Simulation summary

amorphous InGaZnO4, O atom (bonded to 2 In and 1 Zn; to 2 In and 2 Zn without the defect; 2.70 Å from the defect) at an O vacancy holding one H (charge -1; as H on metal; the missing O was bonded to 1 In, 1 Ga and 2 Zn; nearest metals Zn at 1.9 Å, Zn at 2.1 Å, In at 2.7 Å, Ga at 2.7 Å and Zn at 3.1 Å) | LAK on r2SCAN geometries (remark: such values missed their lab check; a learned potential made the glass; metals trap two of the electrons, and in HSE06 such forms are almost never as stable as charge +1) | quadrupole coupling C_Q of ¹⁷O 4.02 MHz